hexagonal Co in P63/mmc, random substitution of cobalt by phosphorus, 12.0 per 100 lattice sites, begun with parallel moments, atoms at rest, averaged over directions, two spin channels in parallel by r²SCAN + Kubo-Greenwood on PBEsol geometries (remark: not checked against measurements; spin mixing could raise it; this functional tends to overestimate metals' moments) => residual resistivity 93.9 μΩ cm, residual resistivity per defect concentration 7.8 μΩ cm per % of sites
SiCl2I adsorbed on Mo/Si-terminated tetragonal MoSi2(110) by r²SCAN+rVV10//rev-vdW-DF2 (remark: the same calculation in rev-vdW-DF2 missed its lab check) => formation energy (against HCl(g), SiH4(g), HI(g) and H2(g)) -4.43 eV
dissociative ionization of gaseous SnF(NH2)3 to SnF(NH2)2⁺ + NH2 + 2e⁻ by electron impact by ωB97M-V//ωB97X-D3(BJ) (remark: not checked against measurements) => thermochemical threshold energy at 0 K 10.68 eV
hydroxylated monoclinic ZrO2(-111) surface (4.5 bridging OH/nm²), surface O atom (bonded to 3 Zr, and to Zr of the adsorbate; 0.8 Å below the adsorbate-free surface's top heavy atom) beside the adsorbed product of the step O-H* + ZrCp(NMe2)3 → O-Zr(C5H5)(NMe2)2* + HNMe2, coverage 0.75 per nm² by HSE06 ΔSCF on r²SCAN+rVV10 geometries (remark: its lab check passed, but had no case like this; the product may have lower forms) => core-level O 1s binding energy (from the vacuum level of the adsorbate-free surface, calibrated to one measured line) 534.61 eV, core-level O 1s binding-energy shift (relative to the substrate's own line) -0.03 eV
zinc-blende Si0.5Ge0.5, vacant Si site, an ordered alloy, charge +1, spin 1/2, about C3v symmetry, nucleus: Si with 4 Ge at 2.40 Å, 4.68 Å from the atom with the most spin, mean of 3 alike by PBEsol on HSE06 geometries (remark: sensitive to the k-mesh; the isotropic part lacks core polarization) => isotropic ²⁹Si hyperfine coupling a 1.68 MHz, axial ²⁹Si hyperfine coupling b (A∥ = a + 2b) -0.51 MHz
substitutional O at a lattice site 2.3 Å below the stepped Ru(10-15) surface, O relaxes off the site by RPBE on rescaled rev-vdW-DF2 geometries (remark: the same calculation in rev-vdW-DF2 missed its lab check on pure metals; metastable, as the impurity lies over 1 eV lower away from the site) => substitution energy (O taken from gaseous H2O minus H2, Ru returned to solid Ru) 3.64 eV, segregation energy (from the like site 3.9 Å deep, negative if this site is favored) -0.29 eV
gaseous TaCl3(OtBu), name: (tert-butoxo)trichlorotantalum by r²SCAN-D4//ωB97X-D3(BJ) (remark: not checked against measurements) => vertical ionization energy 6.90 eV, adiabatic ionization energy 6.06 eV, vertical electron affinity 0.66 eV, adiabatic electron affinity 1.35 eV, anion vertical detachment energy 2.12 eV
bare NiAl(110), F atom (bonded to C; one of 3 alike) of intact adsorbed CF3COOH, coverage 1.08 per nm² by r²SCAN on r²SCAN+rVV10 geometries => Bader charge of F (ground state) -0.68 e, Bader charge of F (with the core hole, counting its charge) 0.04 e, adsorbate's gain of Bader electrons with the core hole (which overstates the charge transfer) 0.35, range of the initial-state F 1s shifts over the like atoms (highest less lowest) 0.13 eV
inward carbon diffusion at CoSi2(111) (Si-terminated), 2.0 C atoms/nm², from its most stable site on the surface to that up to 2.58 Å deep by RPBE on rescaled rev-vdW-DF2 geometries (remark: not checked against measurements; the thin clean slab is slightly more stable with its upper planes slid) => overall barrier (without zero-point energy) 0.06 eV
gaseous Pt(MeCp)Me2⁻, singlet, anion of: dimethyl(methylcyclopentadienyl)platinum by ωB97X-D3(BJ) => Hirshfeld charge on the Pt atom 0.24 e, Hirshfeld charge on the methylcyclopentadienyl ligand -0.63 e, Hirshfeld charge on each methyl ligand -0.30 e
amorphous Ga-Zn-O with Ga:Zn = 5:1, Ga atom (with a share of the trapped electrons; neighbours O at 1.83, 1.93 and 1.94 Å; nearest metal Ga at 2.58 Å; 1.51 Å from the defect) at an O vacancy (charge 0; the missing O was bonded to 3 Ga; nearest metals Ga at 1.4 Å, Ga at 1.5 Å, Ga at 2.1 Å, Ga at 3.2 Å and Ga at 3.3 Å) by HSE06 on r²SCAN geometries (remark: such values missed their lab check; a learned potential made the glass) => quadrupole coupling C_Q of ⁷¹Ga -23.0 MHz, field-gradient asymmetry η 0.47
diffusion of the Si self-interstitial along the metastable form of the coincidence interface of Si-terminated NiSi2(111) with N-terminated TiN(111), matched at 7:12 surface cells, rotated by 10.9°, TiN strained by -2.8% and -2.8% by RPBE (remark: the same calculation in r2SCAN missed its lab check; an idealized interface; a path might leave an antisite behind; the defect's lowest form includes an antisite, and might come apart; the clean interface may be only metastable) => migration barrier in the easiest direction minus the bulk's 0.40 eV, migration barrier in the easiest direction minus the bulk's, plus the segregation energy -3.11 eV
wurtzite Al0.67Sc0.33N with Y on 16.7% of the cation sites, (0001) film at -2% biaxial strain, one quasi-random Al24Sc16Y8N48 cell by DFT (LDA) (remark: the same calculation in r2SCAN+rVV10 missed its lab check) => optical permittivity perpendicular to c 5.87, optical permittivity along c 6.07
gas-phase dissociative ionization e⁻ + HfCp2H2 → HfCp2H + H⁺ + 2 e⁻ by B2GP-PLYP-D3(BJ)//ωB97X-D3(BJ) (remark: not checked against measurements) => thermochemical threshold energy at 0 K 16.68 eV
amorphous In-Zn oxide (In:Zn = 1:3), O atom (bonded to 4 Zn; 3.62 Å from the defect) at interstitial H (charge +1; as a hydroxyl; nearest metals Zn at 2.5 Å, Zn at 2.5 Å, Zn at 2.6 Å, Zn at 2.6 Å and Zn at 2.6 Å) by DFT (r2SCAN) (remark: such values missed their lab check; a learned potential made the glass; includes a lasting rearrangement of the glass; the sign means little, as η is near 1) => quadrupole coupling C_Q of ¹⁷O 2.91 MHz, field-gradient asymmetry η 0.91
bare C54-TiSi2(001), reaction Mo(MeCp)(CO)2(NO) → Mo(MeCp)(CO)2* + NO* (Mo(MeCp)(CO)2(NO) = dicarbonyl(methylcyclopentadienyl)(nitrosyl)molybdenum), 1.57 nm² cell by r²SCAN+rVV10 (remark: this method missed its lab check on barriers; from a constrained structure, not a true saddle; the slab has a lower form) => transition-state energy (relative to the separated reactants) -4.29 eV
180° (100) wall between ferroelectric domains of Pca21 orthorhombic Hf0.5Zr0.5O2, with the tetragonal pattern kept and the polar layers in register, cations ordered in planes that alternate along c, at -1% biaxial strain across the polar axis by r²SCAN+rVV10 (remark: not checked against measurements) => calculated band gap (of a single domain, on the supercell's k-mesh) 4.52 eV, calculated band gap (with the walls, on the supercell's k-mesh) 4.20 eV, valence band edge relative to a single domain's 0.18 eV, conduction band edge relative to a single domain's -0.14 eV
amorphous MoO3 with 4.1 × 10¹⁴ OH/cm² (model of Mo native oxide), inhibitor layer of butanal (bound by butanal → C4H8O*), 1.46 nm² cell by r²SCAN+rVV10 (remark: this method missed its lab check on layers' densities and losses; one patch of a glass that a learned potential made; some protons have moved; this layer may not form) => reaction energy per added molecule (from 4.1 to 4.8 per nm²) -0.61 eV, reaction energy per added molecule (from 4.8 to 5.5 per nm²) 0.23 eV
gas-phase dissociation Si(nBu)F2 → SiF2 + nBu by r²SCAN-D4//ωB97X-D3(BJ) (remark: not checked against measurements) => bond dissociation energy at 0 K 1.77 eV
4H-SiC, defect pair of a vacant C site and C-site P, 4H polytype, charge +2, spin 1/2, on the quasi-cubic site of C and the quasi-cubic site of C, about C1 symmetry, nucleus: Si with 2 C at 1.87 Å, 1 P at 2.21 Å and 1 Si at 2.63 Å, 3.23 Å from the atom with the most spin by PBEsol on HSE06 geometries (remark: the isotropic part lacks core polarization) => isotropic ²⁹Si hyperfine coupling a -161 MHz, axial ²⁹Si hyperfine coupling b (A∥ = a + 2b) -13.2 MHz
H⁺ fragment ion production via e⁻ + SiH(OH)3 → Si(OH)3 + H⁺ + 2e⁻ in the gas phase by PBE0-D3(BJ)//ωB97X-D3(BJ) (remark: not checked against measurements) => thermochemical threshold energy at 0 K 17.54 eV
reaction Ru(acac)(CO)2* → Ru(acac)(CO)* + CO* on Ru/Si-terminated CsCl-type RuSi(110), acac: acetylacetonate by rev-vdW-DF2 (remark: this method puts whole depositions too far uphill) => reaction energy (each species adsorbed separately) -0.08 eV
cubic TiN in Fm-3m, N-site Fe by PBEsol on r²SCAN geometries (remark: not checked against measurements) => solution energy (against bulk Fe and N2) 6.60 eV
AlN(0001), with NH2 on three in four of the top Al atoms and NH3 on the rest, carrying the product of Ru(tmm)(CO)3 → Ru(tmm)(CO)2* + CO, reaction Ru(tmm)(CO)2* + H2 → RuH(CO)2(tmm·H)* (and then RuC6H8O2 leaves to the gas), 1.00 nm² cell by r²SCAN+rVV10 (remark: not checked against measurements; the polar slab has an unscreened field; the precursor's own reaction is doubtful) => reaction energy (from the separated reactants to the adsorbed products, with the surface annealed) -0.58 eV, reaction energy (from the separated reactants to the separated products, with the surface annealed) 0.03 eV, desorption energy of the gaseous product 0.60 eV